Computed values

## diamond cubic silicon in #227, manganese–boron complex (Mn_i–B_Si), charge +1, spin 5/2, about C3v symmetry, nucleus: Si with 4 Si at 2.36 to 2.42 Å and 1 Mn at 2.82 Å, 2.82 Å from the atom with the most spin, mean of 3 alike
DD-PBE0 on HSE06 geometries results
Voronoi atomic spin population ρ: 0.046 electrons

## beta-Sn4Ir, r2SCAN lattice parameters and atomic positions
r²SCAN results
ρ₀λ product along a (constant mean free path approximation): 20.5 ×10⁻¹⁶ Ω m²
ρ₀λ product along c (constant mean free path approximation): 28.3 ×10⁻¹⁶ Ω m²
ratio λ/⟨σ⟩ of mean free path to direction-averaged conductivity (constant λ): 22.6 ×10⁻¹⁶ Ω m²

## zinc-blende Si0.5Ge0.5, vacancy–phosphorus complex (VSi–PSi), ordered alloy, q = 0, S = 1/2, approximately C1 symmetry
r2SCAN on HSE06 geometries results
remark: the ground state is unsure
sum of Ge atomic spin populations: 0.66 electrons
sum of P atomic spin populations: 0.00 electrons
sum of Si atomic spin populations: 0.34 electrons

## amorphous Si3N4 with 4.3 NH2 and 4.3 NH per nm², MoO2Cl2 adsorbed on a full inhibitor layer of butylamine (bound by BuNH2 → C4H11N*; 1.7 per nm²), less one molecule per cell,, 1.16 nm² cell
HSE06-D3(BJ)//r2SCAN+rVV10 results
remark: not checked against measurements; one patch of a glass that a learned potential made; the slab has a lower form
molecular adsorption energy (negative if bound): -1.87 eV

## gaseous GeMe2Cl, name: chlorodimethylgermanium
ωB97M-V//ωB97X-D3(BJ) results
remark: not checked against measurements
IP_vert: 7.98 eV
adiabatic IP: 6.89 eV
vertical electron affinity: 1.19 eV
EA_ad: 2.05 eV
E(neutral) − E(anion) at the anion's equilibrium geometry: 2.62 eV

## CH2/Ru(0001)
rev-vdW-DF2 results
smallest bond length between C of the adsorbate and Ru of the surface: 2.07 angstrom
smallest bond length between H of the adsorbate and Ru of the surface: 1.82 angstrom
maximum C-H bond length within the adsorbate: 1.22 angstrom

## non-crystalline Al2O3 with 7.2 surface OH groups per square nanometer, reaction O-H* + MoO2Cl2 → O-MoO2Cl* + HCl at a full inhibitor layer of CF3C2H4SH (bound by CF3C2H4SH + OH* → C3H4SF3* + H2O; 2.7 per nm²), 1.11 nm² slab cell, gas phase at 10 Pa
transition-state theory on HSE06-D3(BJ)//r2SCAN+rVV10 results
remark: not checked against measurements; an unconfirmed saddle; one patch of a glass that a learned potential made; the separated products may be too high; the slab has a lower form; with estimated vibrations
log10 of the site-normalized net reaction rate in s⁻¹ at 250 °C, with competing channels neglected: -1.3
log10 of the site-normalized net reaction rate in s⁻¹ at 400 °C, with competing channels neglected: -0.9
log10 of the site-normalized net reaction rate in s⁻¹ at 550 °C, with competing channels neglected: -0.7

## O vacancy in amorphous In–Ga–Zn–O with a cation ratio In:Ga:Zn of 2:3:1, mean across samples
r²SCAN results
remark: a learned potential made the glass; not checked against measurements; the RPA puts such levels lower in energy
E_CBM − ε(+2/0), each charge state in its own ground-state site: -0.41 eV